First-principles data

We ran r2SCAN on HgN2 (space group C2/m) (remark: without LO-TO splitting) and found that its ω_max(Γ) is 2479 1/cm.
We ran HSE06 on AlTl2NaF6 (space group Fm-3m, No. 225) and found that its computed min. direct gap is 5.679 eV.